gas-phase dissociative attachment (e + SnH$_{2}$(SiH$_{3}$) → SiH$_{3}$⁻ + SnH$_{2}$) | B2GP-PLYP-D3(BJ)//ωB97X-D3(BJ) (remark: not checked against measurements) | 0 K thermochemical limit for the reaction: 0.50 eV
gas-phase dissociative electron attachment e⁻ + pyrimidine → C4H3N2⁻ (SMILES [c]1cncnc1) + H | CCSD(T)//ωB97X-D3(BJ) (remark: not checked against measurements) | 0 K thermochemical limit for the reaction: 3.02 eV
gas-phase dissociative ionization e⁻ + In(MeCp)Me2 → InMe2 + MeCp⁺ + 2 e⁻ | B2GP-PLYP-D3(BJ)//ωB97X-D3(BJ) (remark: not checked against measurements; a ground state's spin is unsure) | 0 K thermochemical limit for the reaction: 10.50 eV
polar dissociation of an isolated BiOCl molecule to BiO⁺ and Cl⁻ by electron impact | ωB97M-V//ωB97X-D3(BJ) (remark: not checked against measurements) | 0 K thermochemical limit for the reaction: 7.52 eV
dissociative ionization of gaseous SnF$_{3}$(NH$_{2}$) by electron impact to give SnF$_{3}$ + NH$_{2}$⁺ + 2 e⁻ | B2GP-PLYP-D3(BJ)//ωB97X-D3(BJ) (remark: not checked against measurements) | 0 K thermochemical limit for the reaction: 14.17 eV
gas-phase dissociative ionization e⁻ + SeMe(CF3) → SeMe⁺ + CF3 + 2 e⁻ | ωB97M-V//ωB97X-D3(BJ) (remark: not checked against measurements) | 0 K thermochemical limit for the reaction: 11.63 eV
electron-induced dipolar dissociation (DD) of an isolated BeO molecule into Be⁺ and O⁻ | B2GP-PLYP-D3(BJ)//ωB97X-D3(BJ) (remark: not checked against measurements) | 0 K thermochemical limit for the reaction: 12.15 eV
the gas-phase dissociative electron attachment e⁻ + SiHBrI → SiHBr + I⁻ | r2SCAN-D4//ωB97X-D3(BJ) (remark: not checked against measurements) | 0 K thermochemical limit for the reaction: -0.77 eV